Calculated properties

Cd4ZnSTe4 [R3m] (-1.5% biaxial strain in the (11-20) plane, other dimensions held) was studied in Stillinger-Weber (force field), where its lowest optical phonon at the zone centre (negative if imaginary) equals 32.35 cm⁻¹.
Within r2SCAN meta-GGA, pyrochlore Lu₂Ti₂O₇ (pressurized to 4.5 GPa) (remark: without LO-TO splitting) is found to have a top optical phonon of 822 cm-1.